Simulation summary

When ordered Hf0.25Zr0.25Ti0.5Si0.5Ge0.5 (Pm) (-1% biaxial strain in the (100) plane) is calculated with DFT-PBE, the density of states within about 0.4 eV of the Fermi level is 0.389 states/eV per atom, the energy relative to the unstrained cell is 2.677 meV/atom and the mean in-plane stress, positive in tension is -2.479 GPa.

We ran DFT (LDA) on HfW3Mo2N6 (C2/m) (at 2 GPa) and found that its density of states within about 0.4 eV of the Fermi level is 0.356 states/eV per atom.

When Ta4Nb2C3N3 (P-62m) is calculated with WC, the density of states within about 0.4 eV of the Fermi level is 0.489 states/eV per atom.

When pyrite-type iridium oxide is calculated with DFT-PBEsol (remark: doubtful), the density of states within about 0.4 eV of the Fermi level is 0.608 states/eV per atom.